## SrNiSi₂ in R3m, #160, (112̄0) slab, t_film = 5.8 Å
r²SCAN results
density of states within about 0.2 eV of the Fermi level: 0.459 states/eV per atom

## ordered InP₀.₂₅As₀.₇₅ in R3̄m, #166
HSE results
density of states within about 0.2 eV of the Fermi level: 0.466 states/eV per atom

## Mg₅Rh₄Ga₂ in P1̄, #2, (001) slab, t_film = 14.9 Å
HSE results
density of states within about 0.2 eV of the Fermi level: 0.287 states/eV per atom

## La₂Sb in Pnma, #62, (001) slab, t_film = 15.7 Å
GGA-PBEsol results
density of states within about 0.2 eV of the Fermi level: 1.209 states/eV per atom

## Hf₃Pd₂NiGaAl₂, film, in (010) orientation,, ~12 Å slab cut parallel to {10-10} of the hexagonal parent structure, with Au occupying the outermost Pd sites
HSE12 results
density of states within about 0.2 eV of the Fermi level: 0.354 states/eV per atom

## Co₃PdNi₂ in P3m1, #156, (112̄0) slab, t_film = 3.8 Å
GGA-PBEsol results
density of states within about 0.2 eV of the Fermi level: 1.373 states/eV per atom
spin polarisation near the Fermi level: -71.70 %
largest spin moment on one atom: 2.018 μB

## Nb₆CN₂ in P3̄1m, #162
vdW-DF3-opt2 results
density of states within about 0.2 eV of the Fermi level: 0.370 states/eV per atom

## IrPdZnSn in I4̄m2, #119, (100) slab, t_film = 12.4 Å
r²SCAN results
density of states within about 0.2 eV of the Fermi level: 0.364 states/eV per atom

## UPt in R3̄m, #166, (112̄0) slab, t_film = 8.5 Å
HSE results
density of states within about 0.2 eV of the Fermi level: 0.619 states/eV per atom
spin polarisation near the Fermi level: -11.41 %
largest spin moment on one atom: 2.292 μB

## LaCu₂P₂ in I4/mmm, #139, (100) slab, t_film = 7.7 Å
MVS results
density of states within about 0.2 eV of the Fermi level: 0.291 states/eV per atom

## Ba₅Mg in C2/m, #12
mBEEF results
density of states within about 0.2 eV of the Fermi level: 1.388 states/eV per atom

## InSn₂Te₄ in I4̄2d, #122, (110) slab, t_film = 3.7 Å
r²SCAN results
density of states within about 0.2 eV of the Fermi level: 0.684 states/eV per atom

## Mg₂YNi in Cmcm, #63, (110) slab, t_film = 11.1 Å
LDA results
density of states within about 0.2 eV of the Fermi level: 0.749 states/eV per atom

## MoIr₄Cu₃Al₄ in C2, #5, (100) slab, t_film = 8.1 Å
HSE results
density of states within about 0.2 eV of the Fermi level: 0.383 states/eV per atom

## Ge₄C in R3̄m, #166, (112̄0) slab, t_film = 3.7 Å
vdW-DF2 results
density of states within about 0.2 eV of the Fermi level: 0.537 states/eV per atom

## WRh₃ in Pmmn, #59
r²SCAN+D3(BJ)+SOC results
density of states within about 0.2 eV of the Fermi level: 0.805 states/eV per atom